- 2H-Au: vdW-DF3-opt2 calculated band gap 0.00 eV [experiment: Au (Fm-3m): band gap 0 eV (a metal, no gap)]
- L10 VPt, -1% [001] uniaxial strain: r2SCAN-L calculated band gap 0.00 eV
- tetragonal As2 In3 Sb1 [I-4m2]: PET-MAD-S 1.6 (machine-learned potential) formation energy -0.32 eV per atom
- rhombohedral Ge1 Si4 Sn3 [R3m], (0001) in-plane biaxial strain of -2%: DFT (r2SCAN) lowest optical phonon at the zone centre (negative if imaginary) 35.40 cm⁻¹
- tetragonal Cu1 Ga3 Sb2 Te2 [P-4m2]: DFT (r2SCAN) (remark: doubtful) lattice thermal conductivity along the c axis at 300 K 13.50 W/(m K)
- monoclinic P1 S2 [C2/m]: r2SCAN+D3(BJ) lowest optical phonon at the zone centre (negative if imaginary) -222.8 cm⁻¹
- rhombohedral Cd1 Mg4 S2 Se3 [R3m]: MACE-MPA-0+D3(BJ) (machine-learned potential) (remark: without LO-TO splitting) highest zone-center phonon frequency 385 cm⁻¹
- CaMgLaAg [F-43m]: N12-SX density of states within about 0.2 eV of the Fermi level 0.657 states/eV per atom, mean Fermi velocity 4.257 10⁵ m/s